Computed values

rhombohedral GeSi13 (R3m), neutral vacant silicon site (site 3 of 13), 42-atom cell, Si-rich | MACE-MPA-0 (machine-learned potential) | formation energy E_f: 2.67 eV